| crystal | symmetry | system | method | remark | result |
|---|---|---|---|---|---|
| Cu$_{4}$MnS$_{4}$ | I-42m, #121 | - | r2SCAN meta-GGA | - | κ-weighted median phonon MFP (r2SCAN, BTE, 300 K) 198.0 nm; r2SCAN four-phonon scattering fraction for heat-carrying modes at room temperature 16.2 % |
| In$_{2}$O$_{7}$V$_{2}$ | Fd-3m, #227 | - | r2SCAN+U+rVV10 | - | max. atomic moment 0.82 μB; net magnetization 0.20 T; energy of the lowest non-ferromagnetic order relative to the ferromagnetic state 3 meV per magnetic atom |
| GeLa$_{2}$Te$_{4}$ | I-42d, #122 | (211) slab | r2SCAN+rVV10 | perhaps lowered by a distortion | surface energy γ 0.43 J m-2 |
| LiSb$_{3}$Zr$_{2}$ | P-4m2, #115 | - | r2SCAN+rVV10 | - | formation energy -0.64 eV/atom |
| olivine MgMnO$_{4}$Si | - | - | HSE06 hybrid DFT | - | calculated direct band gap 4.59 eV |
| FN$_{2}$Na$_{2}$ | R-3m, #166 | - | r2SCAN+rVV10 | the magnetic order is undecided | max. atomic moment 0.04 μB; net magnetization 0.05 T; unsigned degree of spin polarisation at E$_{F}$ 45 % |
| SiTe$_{4}$Zn$_{2}$ | I-42m, #121 | - | r2SCAN+rVV10 | - | lattice thermal conductivity along the a axis at room temperature from the Boltzmann transport equation with r2SCAN 4.73 W m-1 K-1; lattice thermal cond. κ$_{latt}$ ∥ b (T = 300 K, r2SCAN, Boltzmann eq.) 4.73 W m-1 K-1; lattice thermal conductivity κ$_{L}$ in the c direction at room temperature from the phonon BTE with the r2SCAN functional 6.83 W m-1 K-1; κ-weighted median phonon MFP (r2SCAN, BTE, 300 K) 104.8 nm; isotopically pure average lattice thermal conductivity at room temperature (r2SCAN, BTE) 5.55 W m-1 K-1; four-phonon scattering rate of heat-carrying phonons normalized to their total rate at room temperature (Boltzmann equation, r2SCAN functional) 9.1 % |
| N$_{3}$SiTi$_{4}$ | P6$_{3}$/mmc, #194 | - | r2SCAN meta-GGA | - | second-largest principal plasma energy ħω_p as a fraction of the largest 1; total solar absorptance of a smooth, flat surface 35 %; light transmittance τ$_{v}$ of a layer of thickness 10 nm under daylight illumination 23 %; −ε$_{1}$/ε$_{2}$ at 532 nm 1.046; 532 nm reflectivity 71 %; reflectance contrast between polarisations at 532 nm 9 points |
| Ba6Ti7Ta9O42 | Cm | - | r2SCAN meta-GGA | - | bulk modulus B$_{0}$ 151 GPa |
| BaPdO3 | Pm-3m | - | r2SCAN meta-GGA | the magnetic order is undecided | max. atomic moment 0.23 μB; net magnetization 0.10 T; unsigned degree of spin polarisation at E$_{F}$ 43 %; energy of the lowest non-ferromagnetic order relative to the ferromagnetic state 4 meV per magnetic atom |
| As$_{7}$Ga$_{8}$Sb | P-42m, #111 | - | r2SCAN with spin-orbit coupling | - | E$_{inv}$ (r2SCAN, negative for inverted bands) 0.68 eV |
| As$_{2}$Zn | P2$_{1}$/c, #14 | - | strained cells' levels (r2SCAN, without spin-orbit coupling) | - | hole deformation potential 3.0 eV |
| InPSZn | R3m, #160 | - | Boltzmann equation in r2SCAN | - | fraction of the phonon thermal conductivity carried by interband tunneling at room temperature (r2SCAN BTE) 1.00 %; κ$_{L}$ anisotropy (max/min) at room temperature from the r²SCAN phonon BTE 1.22; lowest principal lattice thermal conductivity at room temperature from the phonon Boltzmann equation with r2SCAN force constants 12.29 W m-1 K-1; ⟨Γ/ω⟩ (phonon BTE, r2SCAN, 300 K) 2.00 %; lattice thermal conductivity (κ$_{xx}$ + κ$_{yy}$ + κ$_{zz}$)/3 at room temperature in r2SCAN 13.2 W m-1 K-1 |
| O$_{10}$Sn$_{4}$Ti | P-42$_{1}$m, #113 | carriers: holes | HSE06 hybrid DFT | - | HSE06 hole effective mass along the lightest direction 1.92 m_e; assured HSE06 hole DOS effective mass 2.68 m_e; valence-band N$_{v}$*K* at the HSE06 level 0.9; assured HSE06 complexity factor for holes 0.9; HSE06 minimum direct VB1–VB2 splitting near the VBM 0.39 eV |
| Mo2MnB2 | P4/mbm | - | r2SCAN meta-GGA | - | volume per atom 10.7 A^3/atom |
| GeLa$_{2}$Rh$_{2}$ | C2/c, #15 | - | r2SCAN meta-GGA | - | volume per atom 21.9 A^3/atom |